First-principles data

Calculations on diphosphorus trisulfide (Pmn2<sub>1</sub>, no. 31) with HSE12s yield a theoretical lowest direct bandgap of 3.464 eV.
With PBEsol+DMFT, we obtain for AgPd<sub>8</sub>(100) surface (I4/mmm, no. 139) (8.3 Å film) a theoretical bandgap energy of 0.0 eV.
Calculations on NbTa<sub>6</sub> (C2/m, no. 12) with HSE06 yield a theoretical bandgap energy of 0.0 eV.
Calculations on O-site H (HO) (6-fold site) in Ta<sub>2</sub>SrBa<sub>3</sub>O<sub>9</sub> (P-3m1, no. 164) (1 in 27) with r2SCAN yield a length of lattice vector a of 5.983 Å, a cell length c of 7.519 Å, an average distance from the dopant site to its 2 nearest neighbors of 2.192 Å and a relative change in volume per atom of -0.115 %.